According to DFT (r2SCAN), AlCe$_{3}$ (space group #221) has a magnetic moment of 0.96 Bohr magnetons per atom. At the DFT (r2SCAN) level, Pu$_{2}$YLi$_{3}$S$_{6}$ (space group #12) shows a magnetic moment of 0.00 Bohr magnetons per atom. At the DFT (r2SCAN) level, RhRb$_{4}$O$_{5}$ (space group #79) shows a magnetic moment of 0.00 Bohr magnetons per atom. According to r2SCAN+rVV10, Mn$_{3}$GeS$_{7}$ (space group #1) has a magnetic moment of 0.00 Bohr magnetons per atom. According to DFT (r2SCAN), CaN$_{2}$ (space group #139) has a magnetic moment of 0.00 Bohr magnetons per atom. According to r2SCAN+U, V$_{2}$LiO$_{5}$ (space group #31) has a magnetic moment of 0.00 Bohr magnetons per atom. According to r2SCAN+U+rVV10, vacancy-ordered double perovskite WCs$_{2}$Cl$_{6}$ has a magnetic moment of 0.00 Bohr magnetons per atom. At the DFT (r2SCAN) level, IrTiGe (space group #46) shows a magnetic moment of 0.17 Bohr magnetons per atom. According to DFT (r2SCAN), Pt$_{9}$Pd$_{2}$V (space group #123) has a magnetic moment of 0.05 Bohr magnetons per atom. According to DFT (r2SCAN), AlSc$_{3}$ (space group #194) has a magnetic moment of 0.41 Bohr magnetons per atom. At the DFT (r2SCAN) level, Ni$_{5}$Co$_{2}$Fe (space group #55) shows a magnetic moment of 1.26 Bohr magnetons per atom. According to DFT (r2SCAN), Ag6Cu6Sb4SeS12 (space group I-43m) has a magnetic moment of 0.07 Bohr magnetons per atom. According to r2SCAN+rVV10, PuFeKS$_{3}$ (space group #11) has a magnetic moment of 0.00 Bohr magnetons per atom. At the DFT (r2SCAN) level, Np$_{2}$Ce$_{2}$N$_{7}$ (space group #227) shows a magnetic moment of 0.09 Bohr magnetons per atom. At the r2SCAN+rVV10 level, Gd$_{2}$PbI$_{2}$ (space group #164) shows a magnetic moment of 0.00 Bohr magnetons per atom. According to DFT (r2SCAN), RhCo$_{2}$Ta$_{2}$ (space group #127) has a magnetic moment of 0.00 Bohr magnetons per atom.